With GLLB-SC, we obtain for orthorhombic GaAl₅As₆ (space group Pmm2) (at a pressure of 1 GPa) a calculated smallest direct gap of 2.426 eV.
With DFT-PBEsol, we obtain for rhombohedral ZrNb₃Ru (space group R3m) a density of states within about 0.2 eV of the Fermi energy of 0.871 states/eV per atom.
Calculations on orthorhombic Pb₃STe₂ (space group Immm) ((010) in-plane biaxial strain of +3%) with DFT-r2SCAN yield a directionally averaged hole effective mass (harmonic mean) of 0.151 mₑ, a total energy per atom referenced to zero strain of 20.23 meV per atom and an average in-plane normal stress (+ tensile, − compressive) of 3.118 GPa.
Calculations on tetragonal Ta₃Co₂Cu (space group P4/mmm) with BEEF-vdW yield a mean atomic volume of 14.6 Å³/atom.
With DFT-PBEsol, we obtain for monoclinic Ca₂CoNi₃ (space group C2/m) (+3.6% strain applied along the [010] axis) a maximum first-shell bond length around cobalt of 2.487 Å and an avg. transverse strain εT of -0.912 %.
With PBEsol0, we obtain for orthorhombic Cs₄F₃Br (space group Pmmm) a calculated energy gap of 6.35 eV.
Calculations on monoclinic Rb₃TaSeTe₃ (space group Cm) (Cm ordering, 47% unlike pairs) with DFT-HSE06 yield a calculated energy gap of 2.29 eV.
With rev-vdW-DF2, we obtain for SnGe3Se3Te (space group Pm) an incompressibility of 28 GPa.
Calculations on orthorhombic CBrN (space group Pmmn) (using the CIN cell parameters) with HSE06+D3 yield an average nearest-neighbor distance ⟨dNN⟩ of 1.365 Å and a mean radius of the first coordination shell around the bromine site of 1.780 Å.
With r2SCAN+D3(BJ), we obtain for monoclinic NbTaS₂Se₂ (space group C2/m) a density of states within about 0.2 eV of the Fermi energy of 0.533 states/eV per atom.
With DFT-r2SCAN, we obtain for rhombohedral Mn₄Ir₂Co (space group R-3m) a density of states within about 0.2 eV of the Fermi energy of 1.198 states/eV per atom, a spin polarization ratio near the Fermi energy of 14.63 % and a max. atomic spin moment ms of 3.741 μ_B.
Calculations on zinc-blende manganese telluride with DFT (LDA) yield a mL (most magnetic element) of 0.051 μ_B.